First-principles data

Q: What does r2SCAN give for tetragonal palladium aluminum telluride (Pd$_9$Al$_2$Te) [P4/mmm, tetragonal]?
A: The plasma energy is 2.90 eV, the root-mean-square Fermi velocity is 2.67 ×10⁵ m/s, the ρ·λ is 18.6 ×10⁻¹⁶ Ω m², the plasma frequency along the direction where it is lowest is 2.64 eV, the ħω_p (max) is 3.02 eV and the ρλ along the most favorable axis is 17.2 ×10⁻¹⁶ Ω m².

Task: estimate the r2SCAN result for orthorhombic yttrium nickel telluride (Y$_6$Ni$_2$Te) [Immm, orthorhombic].
Answer: number of electrons in occupied 5p states per Te atom 4.4 and Te 5p-band center vs. E$_F$ (occupied states) -4.60 eV

Task: estimate the r2SCAN shifted to the HSE06 gap result for rhombohedral Ca$_2$AuO$_2$Cl [R$\bar{3}$m, rhombohedral].
Answer: lowest photon energy with direct absorption coefficient α$_{dir}$ ≥ 1 μm⁻¹ 4.11 eV, theoretical energy difference ΔE (absorption onset minus band gap) 0.09 eV, lowest photon energy with direct absorption coefficient α$_{dir}$ ≥ 10 μm⁻¹ 4.18 eV, α$_{dir}$(589 nm) 0.00 per μm and maximum theoretical PV efficiency for a 0.5-micrometer-thick absorber (direct absorption only) 0.0 %

Task: estimate the r2SCAN + spin-orbit coupling result for monoclinic sodium lithium zinc oxide (NaLiZn$_3$O$_4$) [Cm, monoclinic].
Answer: spin splitting of the valence band 0.00 meV, valence-band spin-splitting coefficient α 0.08 eV Å and spin-splitting energy ΔE (CB) 0.00 meV

Q: What does r2SCAN give for Pt3Ge2Si2 [C2/m]?
A: The electric field gradient V$_{zz}$ at Ge is 9.62 ×10²¹ V/m², the asymmetry parameter of the electric field gradient at Ge is 0.05, the magnitude of the Ge quadrupole coupling constant is 45.6 MHz, the highest NQR transition frequency for Ge is 7.60 MHz, the electric field gradient V$_{zz}$ at Si is -1.89 ×10²¹ V/m² and the asymmetry parameter of the electric field gradient at Si is 0.71.

Q: What does r2SCAN+rVV10 give for orthorhombic cesium copper niobium sulfide (Cs$_2$CuNbS$_4$) [Fddd, orthorhombic]?
A: The VBM-referenced center of mass of the occupied S 3p partial DOS is -2.35 eV.

Task: estimate the r2SCAN result for rhombohedral cesium potassium magnesium hydride (CsK$_2$Mg$_3$H$_9$) [R$\bar{3}$m, rhombohedral].
Answer: CBM effective mass 0.43 m_e

Task: estimate the r2SCAN+rVV10 result for orthorhombic NaNd$_4$N$_2$I$_7$ [Pna2$_1$, orthorhombic].
Answer: energy offset between the first and second valence bands 0.00 eV